DFT results

* Ru(chd)(CO)3 adsorbed on Al-terminated RuAl(100) precovered with 22.3 Ru per nm², 1.61 nm² cell, chd: 1,3-cyclohexadiene: r2SCAN+rVV10//rev-vdW-DF2 (remark: the same calculation in rev-vdW-DF2 missed its lab check on clean surfaces; the surface itself rearranges; may include the slab's own magnetism; the layer rearranges into a higher form than its reference, and a lower one may exist; an adsorbate's ring lies on the surface, and has nearly left its metal; it may split as it lands; the search may have missed a lower arrangement of the layer; it binds differently on the clean surface) adsorption energy penalty vs. the clean surface (positive = weaker binding) -4.26 eV
* Mo((CH3)3CN)2(N(CH3)2)2 adsorbed on Mo(321) precovered with 5.4 CO per nm², 1.67 nm² cell: r2SCAN+rVV10//rev-vdW-DF2 (remark: the same calculation in rev-vdW-DF2 missed its lab check on clean surfaces; an adsorbed state may be short-lived) adsorption energy penalty vs. the clean surface (positive = weaker binding) 1.54 eV
* HCHO adsorbed on Ru(0001) precovered with 1,5-cyclooctadiene at 1.3 molecules per nm², 1.59 nm² cell, cod: 1,5-cyclooctadiene: r2SCAN+rVV10//rev-vdW-DF2 (remark: the same calculation in rev-vdW-DF2 missed its lab check on clean surfaces; the clean surface's cell may differ in width) adsorption energy penalty vs. the clean surface (positive = weaker binding) -0.04 eV
* SiHCl3 adsorbed at Ni/Si-terminated NiSi(111) with 1.3 nm⁻² of pre-adsorbed iPr-amd, 1.54 nm² cell, iPr-amd: N,N'-diisopropylacetamidinate: r2SCAN+rVV10//rev-vdW-DF2 (remark: the same calculation in rev-vdW-DF2 missed its lab check on clean surfaces; the clean surface's cell may differ in width) adsorption energy penalty vs. the clean surface (positive = weaker binding) -0.08 eV
* SiH2Cl2 on the Si-terminated RhSi(011) surface (MnP type, axes b < a < c) with a precoverage of 12.6 Si per nm², 1.58 nm² cell: r2SCAN+rVV10//rev-vdW-DF2 (remark: the same calculation in rev-vdW-DF2 missed its lab check on clean surfaces; an adsorbed state may be short-lived; the search may have missed a lower arrangement of the layer) adsorption energy penalty vs. the clean surface (positive = weaker binding) 0.10 eV
* (CH3)3CNH2 on acac-precovered Ir(111) (3.1 acac/nm²), 1.61 nm² cell, acac: acetylacetonate: rev-vdW-DF2 (remark: this method missed its lab check on clean surfaces; the layer rearranges into a higher form than its reference, and a lower one may exist; the layer has a lower arrangement that the search missed; the search may have missed a lower arrangement of the layer; the clean surface's cell may differ in width) adsorption energy penalty vs. the clean surface (positive = weaker binding) 1.13 eV
* Rh(CH2CHCH2)3 on O-precovered Rh(211) (7.9 O/nm²), 1.78 nm² cell: optB88-vdW//rev-vdW-DF2 (remark: the same calculation in rev-vdW-DF2 missed its lab check on clean surfaces; an adsorbed state may be short-lived; it may split as it lands; it binds differently on the clean surface) adsorption energy penalty vs. the clean surface (positive = weaker binding) 2.17 eV
* IrF6* on Al/Ir-terminated IrAl(110) with Ir* preadsorbed at 15.6 nm⁻², 1.02 nm² cell: optB88-vdW//rev-vdW-DF2 (remark: the same calculation in rev-vdW-DF2 missed its lab check on clean surfaces; the surface itself rearranges; an adsorbed state may be short-lived; it may split as it lands) adsorption energy penalty vs. the clean surface (positive = weaker binding) 1.97 eV
* RhF6 adsorbed on Al/Rh-terminated RhAl(110) precovered with 15.8 Rh per nm², 1.01 nm² cell: rev-vdW-DF2 (remark: this method missed its lab check on clean surfaces; the surface itself rearranges; the program warned about an electronic state; an adsorbed state may be short-lived; it may split as it lands; the clean surface was searched harder than the layer) adsorption energy penalty vs. the clean surface (positive = weaker binding) 1.18 eV
* SiH2I adsorbed on Si-terminated tetragonal MoSi2(112) precovered with 3.6 (Cp) per nm², 1.65 nm² cell: r2SCAN+rVV10//rev-vdW-DF2 (remark: the same calculation in rev-vdW-DF2 missed its lab check on clean surfaces; the layer rearranges into a higher form than its reference, and a lower one may exist; the search may have missed a lower arrangement of the layer; the clean surface's cell may differ in width) adsorption energy penalty vs. the clean surface (positive = weaker binding) 1.06 eV
* Al(CH3)3 adsorbed on Al-terminated Al3Ti(110) precovered with 3.6 CH3CH(CH3)O per nm², 1.4 nm² cell: r2SCAN+rVV10//rev-vdW-DF2 (remark: the same calculation in rev-vdW-DF2 missed its lab check on clean surfaces; an adsorbed state may be short-lived; it binds differently on the clean surface) adsorption energy penalty vs. the clean surface (positive = weaker binding) 0.68 eV
* MoI4 on Si-terminated Mo3Si(110) with 3.7 preadsorbed N(CH3)2 per nm², 1.35 nm² cell: RPBE//rev-vdW-DF2 (remark: the same calculation in rev-vdW-DF2 missed its lab check on clean surfaces; the layer rearranges into a higher form than its reference, and a lower one may exist; it may split as it lands; the search may have missed a lower arrangement of the layer) adsorption energy penalty vs. the clean surface (positive = weaker binding) 3.70 eV